Computed values

crystal; space group; method; result
AgYTe2; No. 160; HSE03; "calculated lowest direct band-gap energy E_dir 1.417 eV; orientationally averaged effective hole mass (harmonic average) 0.388 mₑ"
KTaSe2; P-6m2; SCAN; calculated lowest direct band-gap energy E_dir 1.108 eV